Relaxed structures from a DFT study of the reaction O-H* + Ni(iPr-amd)2 → O-Ni(iPr-amd)* + HiPr-amd (first ligand exchange; iPr-amd = N,N'-diisopropylacetamidinato) on hydroxylated monoclinic HfO2(-111), with 2.3 terminal OH and 2.3 bridging OH per nm²

They can include metastable forms and reference structures, such as a clean host or a free molecule. Learned potentials proposed many of the starting structures, and made any amorphous part.

A slab (C8H28Hf36N2NiO78, net moment 2 μB), relaxed in r2SCAN+rVV10 with the first 45 atoms held:
153
Lattice="11.8704 0 0 -4.9449 11.0328 0 0 0 30" pbc="T T F"
H 5.751 0.775 6.004
H 0.148 4.439 6
H 6.411 8.122 6.001
O 6.536 0.742 6.556
O 0.933 4.409 6.553
O 7.196 8.091 6.554
H 7.313 2.317 6.789
H 1.708 5.995 6.787
H -3.897 9.674 6.787
O 7.827 3.063 7.194
O 2.221 6.74 7.193
O -3.384 10.418 7.194
O 10.59 0.437 7.717
O 4.985 4.115 7.717
O -0.62 7.793 7.717
O 4.18 0.523 7.891
O -1.425 4.201 7.891
O 4.84 7.878 7.891
O 1.743 1.992 8.309
Hf 9.5 2.307 8.263
O 8.008 5.67 8.308
Hf 3.895 5.984 8.263
O 2.403 9.348 8.307
Hf -1.71 9.662 8.263
Hf 6.26 0.164 8.485
O 8.253 0.694 8.528
Hf 3.756 2.563 8.468
Hf 0.655 3.841 8.484
O 2.648 4.372 8.528
Hf -1.849 6.241 8.467
Hf 6.92 7.519 8.484
O -2.957 8.05 8.527
Hf 4.416 9.918 8.467
Hf 0.508 0.409 8.787
Hf 6.774 4.087 8.787
Hf 1.168 7.764 8.787
O 5.817 2.115 9.188
O 0.213 5.793 9.187
O 6.478 9.47 9.187
O -0.555 2.245 9.378
O 5.71 5.923 9.378
O 0.105 9.6 9.378
O 8.502 3.201 9.729
O 2.897 6.879 9.728
O -2.708 10.556 9.728
O 3.698 2.776 10.435
O -1.89 6.463 10.442
O 4.364 10.136 10.426
O 6.611 0.163 10.773
O 1.021 3.854 10.802
O 7.285 7.496 10.802
O 0.197 0.295 10.936
O 0.861 7.648 10.946
O 6.47 3.984 10.951
Hf 5.492 1.98 11.285
Hf -0.109 5.659 11.298
Hf 6.157 9.33 11.291
Hf -0.271 2.29 11.529
Hf 0.389 9.64 11.537
O 4.216 0.407 11.587
O -1.387 4.094 11.555
Hf 5.987 5.963 11.599
O 4.882 7.769 11.559
O 9.636 1.69 11.701
O 4.009 5.359 11.695
Hf 2.916 7.195 11.736
O -1.576 9.015 11.715
Hf 8.512 3.507 11.767
Hf -2.699 10.838 11.754
Hf 8.361 0.133 11.965
Hf 2.76 3.794 12.006
Hf -2.854 7.455 12.005
O 1.747 1.783 12.328
O 2.421 9.182 12.315
O 8.034 5.473 12.375
O 7.228 1.961 12.507
O -3.978 9.299 12.514
O 1.637 5.651 12.576
O 4.531 2.955 12.847
O 5.194 10.334 12.833
O -1.066 6.581 12.894
O -0.26 2.668 13.557
O 5.989 6.261 13.619
O 0.392 9.943 13.568
O 3.271 7.287 13.838
O 8.831 3.529 13.936
O -2.385 10.874 13.926
O 8.037 0.02 14.056
O 2.395 3.646 14.093
O -3.171 7.341 14.106
Hf 1.436 1.682 14.467
Hf 7.717 5.368 14.522
Hf 2.16 9.083 14.465
Hf 2.097 5.71 14.748
O 5.59 1.367 14.816
Hf 7.611 1.946 14.802
Hf 4.49 3.17 14.805
Hf -1.084 6.892 14.843
O 0.91 7.509 14.841
O 6.227 8.742 14.826
Hf -3.648 9.265 14.81
Hf 5.157 10.581 14.791
O 0.232 0.077 14.914
O 6.516 3.755 15.007
Hf -0.6 10.786 15.048
Hf -1.181 3.462 15.117
O 0.149 5.144 15.148
O 4.12 5.13 15.15
Hf 4.905 7.156 15.181
O 9.687 1.593 15.424
O -1.529 8.904 15.439
O -2.315 5.331 15.56
O 3.908 9.125 15.576
O 3.184 1.655 15.661
O 0.463 2.596 16.056
O 6.67 6.383 16.142
O 1.095 10.031 16.113
O 3.049 6.745 16.451
H 7.185 7.129 16.536
H 1.615 10.784 16.495
O 7.365 1.325 16.742
O -3.876 8.735 16.764
H 2.614 7.508 16.85
Ni 2.008 2.89 17.078
H 8.204 1.247 17.206
H -3.046 8.677 17.245
H 5.129 2.468 17.31
H 0.433 6.55 17.595
H -1.081 4.567 17.747
H 5.718 4.908 17.779
N 3.486 3.383 18.113
H 6.886 3.668 18.212
C 4.873 2.961 18.26
C 5.901 4.072 18.453
N 1.529 4.261 18.529
C 0.523 6.509 18.685
C -0.866 4.425 18.811
C 2.786 4.238 18.902
H -0.869 3.358 19.035
H 1.463 6.991 18.956
H 4.306 1.051 19.115
C 0.483 5.052 19.145
H -0.299 7.077 19.127
H 6.021 1.461 19.3
C 5.007 1.864 19.316
H -1.669 4.91 19.368
H 5.93 4.436 19.481
H 3.969 5.855 19.597
C 3.368 5.046 20.017
H 0.602 5.03 20.239
H 4.799 2.253 20.316
H 4.022 4.44 20.642
H 2.587 5.481 20.636

A slab (C8H28Hf36N2NiO78), relaxed in r2SCAN+rVV10 with the first 45 atoms held:
153
Lattice="11.8704 0 0 -4.9449 11.0328 0 0 0 30" pbc="T T F"
H 5.751 0.775 6.004
H 0.148 4.439 6
H 6.411 8.122 6.001
O 6.536 0.742 6.556
O 0.933 4.409 6.553
O 7.196 8.091 6.554
H 7.313 2.317 6.789
H 1.708 5.995 6.787
H -3.897 9.674 6.787
O 7.827 3.063 7.194
O 2.221 6.74 7.193
O -3.384 10.418 7.194
O 10.59 0.437 7.717
O 4.985 4.115 7.717
O -0.62 7.793 7.717
O 4.18 0.523 7.891
O -1.425 4.201 7.891
O 4.84 7.878 7.891
O 1.743 1.992 8.309
Hf 9.5 2.307 8.263
O 8.008 5.67 8.308
Hf 3.895 5.984 8.263
O 2.403 9.348 8.307
Hf -1.71 9.662 8.263
Hf 6.26 0.164 8.485
O 8.253 0.694 8.528
Hf 3.756 2.563 8.468
Hf 0.655 3.841 8.484
O 2.648 4.372 8.528
Hf -1.849 6.241 8.467
Hf 6.92 7.519 8.484
O -2.957 8.05 8.527
Hf 4.416 9.918 8.467
Hf 0.508 0.409 8.787
Hf 6.774 4.087 8.787
Hf 1.168 7.764 8.787
O 5.817 2.115 9.188
O 0.213 5.793 9.187
O 6.478 9.47 9.187
O -0.555 2.245 9.378
O 5.71 5.923 9.378
O 0.105 9.6 9.378
O 8.502 3.201 9.729
O 2.897 6.879 9.728
O -2.708 10.556 9.728
O 3.7 2.78 10.441
O -1.89 6.46 10.441
O 4.363 10.132 10.425
O 6.605 0.173 10.775
O 1.024 3.855 10.809
O 7.287 7.496 10.799
O 0.193 0.291 10.933
O 0.859 7.647 10.943
O 6.47 3.982 10.955
Hf 5.481 1.989 11.303
Hf -0.107 5.658 11.297
Hf 6.157 9.329 11.29
Hf -0.27 2.289 11.523
Hf 0.387 9.642 11.528
O 4.212 0.406 11.59
O -1.385 4.094 11.563
Hf 5.991 5.963 11.597
O 4.884 7.769 11.557
O 9.631 1.689 11.693
O 4.015 5.362 11.698
Hf 2.918 7.198 11.732
O -1.578 9.014 11.711
Hf 8.513 3.504 11.769
Hf -2.7 10.835 11.753
Hf 8.357 0.134 11.957
Hf 2.774 3.79 12.021
Hf -2.854 7.451 12.005
O 1.739 1.778 12.321
O 2.412 9.189 12.301
O 8.043 5.468 12.375
O 7.222 1.962 12.521
O -3.978 9.294 12.517
O 1.644 5.656 12.577
O 5.189 10.333 12.829
O 4.525 2.945 12.887
O -1.064 6.59 12.889
O -0.284 2.636 13.556
O 6.02 6.279 13.609
O 0.388 9.937 13.566
O 3.258 7.319 13.828
O 8.821 3.527 13.944
O -2.385 10.871 13.924
O 8.025 0.018 14.045
O 2.38 3.635 14.094
O -3.168 7.331 14.112
Hf 1.407 1.67 14.456
Hf 7.718 5.36 14.527
Hf 2.159 9.084 14.457
Hf 2.089 5.716 14.73
Hf 7.592 1.941 14.792
Hf -1.086 6.88 14.838
O 6.228 8.743 14.818
Hf -3.65 9.259 14.81
Hf 5.15 10.584 14.785
O 0.224 0.065 14.917
O 5.553 1.375 14.862
Hf 4.459 3.205 14.881
O 0.907 7.504 14.857
O 6.505 3.754 15.038
O 4.117 5.181 15.024
Hf -0.602 10.762 15.044
Hf -1.167 3.449 15.123
O 0.136 5.127 15.081
Hf 4.908 7.167 15.157
O 9.682 1.587 15.424
O -1.534 8.896 15.444
O -2.313 5.32 15.577
O 3.905 9.136 15.575
O 3.11 1.626 15.695
O 0.492 2.596 16.069
O 1.088 10.013 16.111
O 6.647 6.364 16.157
O 3.093 6.756 16.439
H 7.163 7.113 16.545
H 1.625 10.768 16.479
O 7.4 1.219 16.712
H 2.695 7.545 16.824
O -3.883 8.721 16.764
Ni 2.218 2.883 16.852
H 8.263 1.121 17.125
H 5.351 2.108 17.216
H -3.05 8.66 17.238
H -0.48 5.683 17.395
N 3.877 3.528 17.49
H 6.403 4.347 17.802
H 0.794 6.8 17.923
C 4.984 2.718 18.046
N 1.92 4.321 17.997
H -0.527 3.278 18.275
C 3.196 4.407 18.284
C 0.109 6.017 18.25
H 7.044 2.879 18.547
C 6.182 3.545 18.509
H 3.662 1.151 18.747
C 0.856 4.834 18.857
H 4.729 5.732 18.88
H -0.574 6.437 18.991
C 4.495 1.753 19.119
C -0.096 3.69 19.19
C 3.799 5.337 19.282
H 5.304 1.081 19.413
H 6.034 3.969 19.503
H 3.122 6.167 19.474
H 0.43 2.878 19.695
H -0.9 4.045 19.836
H 1.317 5.167 19.794
H 4.153 2.29 20.009
H 4.018 4.835 20.227

A slab (C8H28Hf36N2NiO78, net moment 2 μB), relaxed in r2SCAN+rVV10 with the first 45 atoms held:
153
Lattice="11.8704 0 0 -4.9449 11.0328 0 0 0 30" pbc="T T F"
H 5.751 0.775 6.004
H 0.148 4.439 6
H 6.411 8.122 6.001
O 6.536 0.742 6.556
O 0.933 4.409 6.553
O 7.196 8.091 6.554
H 7.313 2.317 6.789
H 1.708 5.995 6.787
H -3.897 9.674 6.787
O 7.827 3.063 7.194
O 2.221 6.74 7.193
O -3.384 10.418 7.194
O 10.59 0.437 7.717
O 4.985 4.115 7.717
O -0.62 7.793 7.717
O 4.18 0.523 7.891
O -1.425 4.201 7.891
O 4.84 7.878 7.891
O 1.743 1.992 8.309
Hf 9.5 2.307 8.263
O 8.008 5.67 8.308
Hf 3.895 5.984 8.263
O 2.403 9.348 8.307
Hf -1.71 9.662 8.263
Hf 6.26 0.164 8.485
O 8.253 0.694 8.528
Hf 3.756 2.563 8.468
Hf 0.655 3.841 8.484
O 2.648 4.372 8.528
Hf -1.849 6.241 8.467
Hf 6.92 7.519 8.484
O -2.957 8.05 8.527
Hf 4.416 9.918 8.467
Hf 0.508 0.409 8.787
Hf 6.774 4.087 8.787
Hf 1.168 7.764 8.787
O 5.817 2.115 9.188
O 0.213 5.793 9.187
O 6.478 9.47 9.187
O -0.555 2.245 9.378
O 5.71 5.923 9.378
O 0.105 9.6 9.378
O 8.502 3.201 9.729
O 2.897 6.879 9.728
O -2.708 10.556 9.728
O 3.698 2.776 10.435
O -1.89 6.464 10.442
O 4.364 10.135 10.426
O 6.611 0.163 10.773
O 1.021 3.854 10.802
O 7.285 7.496 10.803
O 0.197 0.295 10.936
O 0.861 7.648 10.946
O 6.47 3.984 10.951
Hf 5.493 1.98 11.285
Hf -0.109 5.659 11.298
Hf 6.157 9.33 11.291
Hf -0.271 2.29 11.528
Hf 0.389 9.64 11.537
O 4.216 0.407 11.587
O -1.387 4.094 11.555
Hf 5.987 5.963 11.599
O 4.882 7.769 11.559
O 9.636 1.689 11.701
O 4.009 5.359 11.695
Hf 2.916 7.194 11.736
O -1.576 9.015 11.715
Hf 8.512 3.506 11.768
Hf -2.699 10.838 11.754
Hf 8.361 0.133 11.965
Hf 2.76 3.793 12.005
Hf -2.853 7.455 12.005
O 1.747 1.783 12.327
O 2.421 9.181 12.316
O 8.034 5.473 12.376
O 7.228 1.96 12.507
O -3.977 9.299 12.514
O 1.637 5.651 12.576
O 4.531 2.955 12.847
O 5.194 10.333 12.833
O -1.066 6.581 12.894
O -0.26 2.669 13.557
O 5.988 6.259 13.619
O 0.393 9.943 13.568
O 3.272 7.286 13.838
O 8.832 3.529 13.936
O -2.384 10.875 13.926
O 8.037 0.02 14.056
O 2.396 3.646 14.092
O -3.171 7.341 14.106
Hf 1.436 1.683 14.466
Hf 7.717 5.367 14.522
Hf 2.161 9.082 14.465
Hf 2.097 5.71 14.749
O 5.588 1.366 14.817
Hf 7.611 1.946 14.803
Hf 4.49 3.17 14.804
Hf -1.084 6.891 14.843
O 0.91 7.508 14.84
O 6.227 8.741 14.826
Hf -3.649 9.265 14.81
Hf 5.157 10.581 14.79
O 0.232 0.076 14.911
O 6.515 3.755 15.007
Hf -0.599 10.785 15.048
Hf -1.18 3.461 15.118
O 0.149 5.144 15.151
O 4.119 5.128 15.155
Hf 4.905 7.156 15.182
O 9.687 1.592 15.424
O -1.529 8.903 15.438
O -2.315 5.331 15.559
O 3.908 9.125 15.576
O 3.183 1.656 15.662
O 0.462 2.592 16.055
O 6.671 6.383 16.141
O 1.095 10.03 16.113
O 3.047 6.746 16.453
H 7.185 7.129 16.536
H 1.615 10.783 16.495
O 7.364 1.326 16.743
O -3.877 8.737 16.765
H 2.612 7.508 16.851
Ni 2.005 2.862 17.089
H 8.202 1.249 17.207
H -3.046 8.68 17.245
H 5.126 2.452 17.334
H 0.429 6.521 17.601
H -1.094 4.551 17.733
H 5.679 4.909 17.754
N 3.477 3.357 18.134
H 6.872 3.7 18.203
C 4.871 2.958 18.278
C 5.881 4.089 18.443
N 1.514 4.229 18.537
C 0.506 6.477 18.691
C -0.884 4.393 18.795
C 2.77 4.212 18.916
H -0.885 3.322 19.002
H 1.443 6.959 18.975
C 0.463 5.017 19.145
H -0.321 7.042 19.126
H 4.344 1.054 19.174
H 6.053 1.496 19.333
C 5.033 1.882 19.352
H -1.691 4.868 19.355
H 5.91 4.475 19.463
H 3.911 5.86 19.607
C 3.342 5.029 20.029
H 0.571 4.99 20.24
H 4.83 2.286 20.348
H 4.022 4.44 20.641
H 2.556 5.436 20.661

A slab (C8H28Hf36N2NiO78), relaxed in r2SCAN+rVV10 with the first 45 atoms held:
153
Lattice="11.8704 0 0 -4.9449 11.0328 0 0 0 30" pbc="T T F"
H 5.751 0.775 6.004
H 0.148 4.439 6
H 6.411 8.122 6.001
O 6.536 0.742 6.556
O 0.933 4.409 6.553
O 7.196 8.091 6.554
H 7.313 2.317 6.789
H 1.708 5.995 6.787
H -3.897 9.674 6.787
O 7.827 3.063 7.194
O 2.221 6.74 7.193
O -3.384 10.418 7.194
O 10.59 0.437 7.717
O 4.985 4.115 7.717
O -0.62 7.793 7.717
O 4.18 0.523 7.891
O -1.425 4.201 7.891
O 4.84 7.878 7.891
O 1.743 1.992 8.309
Hf 9.5 2.307 8.263
O 8.008 5.67 8.308
Hf 3.895 5.984 8.263
O 2.403 9.348 8.307
Hf -1.71 9.662 8.263
Hf 6.26 0.164 8.485
O 8.253 0.694 8.528
Hf 3.756 2.563 8.468
Hf 0.655 3.841 8.484
O 2.648 4.372 8.528
Hf -1.849 6.241 8.467
Hf 6.92 7.519 8.484
O -2.957 8.05 8.527
Hf 4.416 9.918 8.467
Hf 0.508 0.409 8.787
Hf 6.774 4.087 8.787
Hf 1.168 7.764 8.787
O 5.817 2.115 9.188
O 0.213 5.793 9.187
O 6.478 9.47 9.187
O -0.555 2.245 9.378
O 5.71 5.923 9.378
O 0.105 9.6 9.378
O 8.502 3.201 9.729
O 2.897 6.879 9.728
O -2.708 10.556 9.728
O 3.699 2.775 10.436
O -1.89 6.463 10.441
O 4.363 10.134 10.426
O 6.609 0.166 10.774
O 1.021 3.854 10.802
O 7.286 7.498 10.802
O 0.194 0.293 10.934
O 0.86 7.648 10.944
O 6.471 3.982 10.953
Hf 5.489 1.984 11.291
Hf -0.107 5.658 11.296
Hf 6.157 9.33 11.291
Hf -0.272 2.29 11.527
Hf 0.389 9.639 11.532
O 4.217 0.406 11.591
O -1.387 4.094 11.557
Hf 5.989 5.964 11.599
O 4.883 7.769 11.559
O 9.633 1.687 11.699
O 4.012 5.361 11.695
Hf 2.916 7.194 11.736
O -1.576 9.017 11.714
Hf 8.514 3.505 11.77
Hf -2.699 10.839 11.753
Hf 8.359 0.131 11.962
Hf 2.762 3.796 12.006
Hf -2.854 7.455 12.003
O 1.741 1.782 12.318
O 2.417 9.182 12.312
O 8.039 5.47 12.375
O 7.225 1.959 12.516
O -3.975 9.302 12.515
O 1.638 5.654 12.574
O 5.189 10.33 12.832
O 4.528 2.952 12.859
O -1.065 6.587 12.886
O -0.275 2.657 13.561
O 6.003 6.272 13.615
O 0.391 9.93 13.57
O 3.265 7.295 13.838
O 8.831 3.524 13.943
O -2.376 10.884 13.933
O 8.029 0.017 14.053
O 2.391 3.646 14.08
O -3.17 7.34 14.104
Hf 1.417 1.68 14.458
Hf 7.719 5.363 14.521
Hf 2.165 9.075 14.464
O 5.56 1.369 14.838
Hf 7.604 1.943 14.793
Hf 4.47 3.19 14.824
Hf 2.094 5.706 14.759
Hf -1.085 6.886 14.832
O 6.228 8.739 14.827
Hf -3.65 9.263 14.81
Hf 5.154 10.58 14.789
O 0.227 0.067 14.899
O 0.909 7.503 14.852
O 6.51 3.752 15.011
Hf -0.594 10.763 15.044
Hf -1.164 3.456 15.138
O 0.14 5.137 15.12
O 4.128 5.153 15.098
Hf 4.906 7.157 15.177
O 9.684 1.586 15.43
O -1.531 8.897 15.442
O -2.317 5.332 15.557
O 3.908 9.126 15.578
O 3.132 1.68 15.7
O 0.492 2.574 16.055
O 1.097 10.021 16.114
O 6.663 6.37 16.151
O 3.059 6.738 16.452
H 7.177 7.118 16.541
H 1.622 10.778 16.486
O 7.378 1.286 16.73
O -3.879 8.736 16.766
Ni 2.158 2.855 16.916
H 2.625 7.495 16.862
H 5.345 2.449 17.106
H 8.234 1.192 17.158
H -3.046 8.679 17.241
H -0.66 5.214 17.572
H -1.029 3.49 17.847
N 3.69 3.48 17.783
H 6.063 4.742 17.886
C 4.986 2.863 18.057
N 1.681 4.145 18.187
C -0.756 4.438 18.328
H 7.031 3.351 18.381
C 6.065 3.844 18.506
H 4.087 0.973 18.61
C 2.938 4.158 18.644
H 5.8 1.13 19.045
C 4.849 1.661 18.987
H -1.569 4.705 19.004
C 0.544 4.256 19.094
H 0.357 2.134 19.413
H 5.96 4.122 19.555
H 4.146 5.6 19.608
H 0.692 5.158 19.701
C 3.405 4.848 19.883
H 4.555 1.972 19.993
C 0.457 3.04 20.017
H 2.582 5.339 20.395
H 1.354 2.941 20.632
H 3.881 4.15 20.572
H -0.409 3.113 20.678

A slab (C8H28Hf36N2NiO78, net moment 2 μB), relaxed in r2SCAN+rVV10 with the first 45 atoms held:
153
Lattice="11.8704 0 0 -4.9449 11.0328 0 0 0 30" pbc="T T F"
H 5.751 0.775 6.004
H 0.148 4.439 6
H 6.411 8.122 6.001
O 6.536 0.742 6.556
O 0.933 4.409 6.553
O 7.196 8.091 6.554
H 7.313 2.317 6.789
H 1.708 5.995 6.787
H -3.897 9.674 6.787
O 7.827 3.063 7.194
O 2.221 6.74 7.193
O -3.384 10.418 7.194
O 10.59 0.437 7.717
O 4.985 4.115 7.717
O -0.62 7.793 7.717
O 4.18 0.523 7.891
O -1.425 4.201 7.891
O 4.84 7.878 7.891
O 1.743 1.992 8.309
Hf 9.5 2.307 8.263
O 8.008 5.67 8.308
Hf 3.895 5.984 8.263
O 2.403 9.348 8.307
Hf -1.71 9.662 8.263
Hf 6.26 0.164 8.485
O 8.253 0.694 8.528
Hf 3.756 2.563 8.468
Hf 0.655 3.841 8.484
O 2.648 4.372 8.528
Hf -1.849 6.241 8.467
Hf 6.92 7.519 8.484
O -2.957 8.05 8.527
Hf 4.416 9.918 8.467
Hf 0.508 0.409 8.787
Hf 6.774 4.087 8.787
Hf 1.168 7.764 8.787
O 5.817 2.115 9.188
O 0.213 5.793 9.187
O 6.478 9.47 9.187
O -0.555 2.245 9.378
O 5.71 5.923 9.378
O 0.105 9.6 9.378
O 8.502 3.201 9.729
O 2.897 6.879 9.728
O -2.708 10.556 9.728
O 3.699 2.777 10.435
O -1.891 6.463 10.441
O 4.364 10.136 10.426
O 6.611 0.163 10.773
O 1.021 3.853 10.801
O 7.285 7.496 10.802
O 0.197 0.296 10.936
O 0.861 7.649 10.946
O 6.47 3.984 10.951
Hf 5.493 1.98 11.285
Hf -0.109 5.659 11.296
Hf 6.157 9.33 11.291
Hf -0.271 2.29 11.53
Hf 0.389 9.641 11.536
O 4.216 0.408 11.586
O -1.387 4.094 11.554
Hf 5.987 5.963 11.6
O 4.883 7.769 11.559
O 9.637 1.689 11.702
O 4.009 5.359 11.695
Hf 2.917 7.194 11.736
O -1.576 9.016 11.715
Hf 8.513 3.507 11.768
Hf -2.699 10.839 11.755
Hf 8.362 0.133 11.965
Hf 2.76 3.794 12.004
Hf -2.854 7.456 12.004
O 1.747 1.785 12.327
O 2.422 9.181 12.316
O 8.032 5.473 12.377
O 7.229 1.96 12.507
O -3.978 9.299 12.513
O 1.637 5.651 12.572
O 4.532 2.956 12.846
O 5.195 10.333 12.834
O -1.068 6.581 12.891
O -0.259 2.673 13.56
O 5.985 6.259 13.622
O 0.395 9.947 13.566
O 3.274 7.283 13.839
O 8.834 3.528 13.937
O -2.385 10.876 13.925
O 8.039 0.019 14.056
O 2.399 3.648 14.092
O -3.171 7.342 14.105
Hf 1.436 1.688 14.468
Hf 7.717 5.367 14.523
Hf 2.161 9.082 14.464
Hf 2.095 5.711 14.746
O 5.591 1.367 14.817
Hf 7.613 1.946 14.801
Hf 4.491 3.17 14.803
Hf -1.085 6.893 14.837
O 0.906 7.511 14.829
O 6.227 8.74 14.827
Hf -3.648 9.266 14.81
Hf 5.158 10.579 14.792
O 0.232 0.079 14.912
O 6.517 3.754 15.006
Hf -0.599 10.786 15.046
Hf -1.176 3.463 15.124
O 0.151 5.146 15.143
O 4.117 5.126 15.169
Hf 4.904 7.153 15.186
O 9.691 1.593 15.426
O -1.529 8.904 15.435
O -2.314 5.331 15.557
O 3.908 9.12 15.577
O 3.186 1.655 15.66
O 0.472 2.597 16.062
O 6.671 6.381 16.144
O 1.095 10.03 16.112
O 3.019 6.738 16.456
H 7.184 7.128 16.539
H 1.616 10.783 16.493
O 7.371 1.32 16.739
O -3.877 8.74 16.765
H 2.582 7.499 16.856
H 8.213 1.237 17.196
Ni 2.004 2.742 17.153
H -3.048 8.685 17.249
H 5.139 2.421 17.313
H -0.402 5.353 17.644
H 5.574 4.893 17.784
H 6.853 3.743 18.148
N 3.481 3.212 18.206
H -1.12 3.825 18.182
C 4.898 2.886 18.281
C 5.851 4.067 18.439
C -0.737 4.796 18.519
N 1.486 3.898 18.775
H -1.558 5.336 18.994
H 4.514 0.93 19.136
C 2.758 3.959 19.08
H 6.2 1.465 19.247
C 5.161 1.791 19.316
H 5.9 4.425 19.468
C 0.421 4.576 19.483
H 0.763 5.562 19.829
H 3.876 5.626 19.772
C 3.34 4.773 20.192
H 4.972 2.154 20.329
H -0.363 2.769 20.362
C -0.026 3.754 20.693
H 4.054 4.189 20.77
H 2.565 5.141 20.86
H -0.85 4.246 21.214
H 0.794 3.61 21.398

A slab (C8H28Hf36N2NiO78, net moment 2 μB), relaxed in r2SCAN+rVV10 with the first 45 atoms held:
153
Lattice="11.8704 0 0 -4.9449 11.0328 0 0 0 30" pbc="T T F"
H 5.751 0.775 6.004
H 0.148 4.439 6
H 6.411 8.122 6.001
O 6.536 0.742 6.556
O 0.933 4.409 6.553
O 7.196 8.091 6.554
H 7.313 2.317 6.789
H 1.708 5.995 6.787
H -3.897 9.674 6.787
O 7.827 3.063 7.194
O 2.221 6.74 7.193
O -3.384 10.418 7.194
O 10.59 0.437 7.717
O 4.985 4.115 7.717
O -0.62 7.793 7.717
O 4.18 0.523 7.891
O -1.425 4.201 7.891
O 4.84 7.878 7.891
O 1.743 1.992 8.309
Hf 9.5 2.307 8.263
O 8.008 5.67 8.308
Hf 3.895 5.984 8.263
O 2.403 9.348 8.307
Hf -1.71 9.662 8.263
Hf 6.26 0.164 8.485
O 8.253 0.694 8.528
Hf 3.756 2.563 8.468
Hf 0.655 3.841 8.484
O 2.648 4.372 8.528
Hf -1.849 6.241 8.467
Hf 6.92 7.519 8.484
O -2.957 8.05 8.527
Hf 4.416 9.918 8.467
Hf 0.508 0.409 8.787
Hf 6.774 4.087 8.787
Hf 1.168 7.764 8.787
O 5.817 2.116 9.188
O 0.213 5.793 9.187
O 6.478 9.47 9.187
O -0.556 2.245 9.378
O 5.71 5.923 9.378
O 0.104 9.6 9.378
O 8.502 3.201 9.728
O 2.897 6.879 9.728
O -2.708 10.556 9.728
O 3.699 2.766 10.43
O -1.905 6.449 10.433
O 4.368 10.129 10.438
O 6.618 0.144 10.791
O 1.007 3.826 10.781
O 7.276 7.519 10.792
O 0.202 0.291 10.942
O 6.47 3.983 10.945
O 0.864 7.655 10.937
Hf 5.497 1.978 11.289
Hf -0.114 5.654 11.289
Hf 6.152 9.329 11.293
Hf -0.271 2.276 11.541
Hf 0.387 9.63 11.539
O 4.221 0.412 11.6
O -1.382 4.091 11.607
Hf 6 5.964 11.585
O 4.88 7.768 11.589
O 9.63 1.674 11.698
O 4.024 5.355 11.693
O -1.597 9.038 11.684
Hf -2.699 10.85 11.745
Hf 8.505 3.515 11.765
Hf 2.917 7.169 11.755
Hf 8.364 0.117 11.986
Hf 2.756 3.794 11.972
Hf -2.857 7.462 11.99
O 1.769 1.789 12.343
O 8.035 5.493 12.354
O 2.432 9.143 12.352
O 7.234 1.958 12.497
O 1.631 5.628 12.498
O -3.992 9.308 12.551
O 4.544 2.99 12.833
O -1.055 6.681 12.837
O 5.215 10.292 12.886
O -0.275 2.549 13.565
O 5.978 6.282 13.602
O 0.381 9.899 13.567
O 8.81 3.515 13.92
O 3.197 7.19 13.945
O -2.379 10.889 13.913
O 8.027 0.009 14.065
O 2.418 3.65 14.062
O -3.159 7.375 14.098
Hf 1.474 1.701 14.495
Hf 2.129 9.03 14.486
Hf 7.681 5.423 14.58
O 5.608 1.385 14.739
O 0.001 5.067 14.709
Hf 7.596 1.943 14.782
Hf 4.496 3.196 14.79
Hf 1.982 5.599 14.774
Hf -1.101 6.876 14.795
Hf -3.551 9.32 14.781
Hf 5.151 10.602 14.83
O 0.255 0.115 14.926
Hf -1.266 3.487 15.016
O 6.498 3.758 14.996
O 0.903 7.446 15.02
Hf -0.578 10.836 15.033
Hf 4.951 7.094 15.21
O 6.31 8.802 15.163
O 9.67 1.573 15.422
O 4.046 5.182 15.386
O -1.518 8.924 15.394
O 3.894 9.076 15.501
O 3.268 1.663 15.575
O -2.31 5.344 15.571
O 0.416 2.718 16.087
O 6.786 6.386 16.051
O 1.086 10.076 16.102
H 0.934 3.475 16.477
H 1.611 10.841 16.462
O 7.33 1.332 16.731
O 1.706 4.99 16.713
O -3.611 9.111 16.884
Ni 6.599 8.098 17.107
H 8.163 1.303 17.211
H 2.55 4.879 17.16
H -2.753 8.813 17.199
H 10.99 0.794 17.337
N 4.696 7.316 17.469
H 5.004 5.293 17.692
C 4.37 8.509 18.133
H 2.284 8.062 18.201
H 2.667 9.783 18.212
N 5.38 9.305 18.254
H 0.376 0.1 18.357
C 11.243 0.528 18.364
C 4.892 6.142 18.37
H 7.058 6.373 18.516
C 2.977 8.805 18.588
H 2.761 5.881 18.812
H -0.613 1.457 18.937
H 4.293 10.985 18.899
C 5.311 10.577 18.97
C 6.186 6.272 19.178
C 3.726 5.874 19.319
H 2.905 8.835 19.678
H 3.86 4.898 19.79
H 6.36 5.368 19.768
H 6.144 7.12 19.866
H 3.689 6.617 20.12
C 5.629 10.32 20.443
H 6.639 9.913 20.535
H 4.931 9.608 20.885
H 10.526 0.218 21.01
